First-principles data

Within HISS, K₂Na₂TiTe₄ (C222) (-1% biaxial strain in the (100) plane) is found to have a theoretical smallest direct gap of 2.497 eV, an energy relative to the unstrained cell of 0.376 meV/atom and a mean in-plane stress, positive in tension of -0.144 GPa. Al₅C₃N (P6₃mc) was studied in HSE12s, where its theoretical smallest direct gap equals 2.461 eV.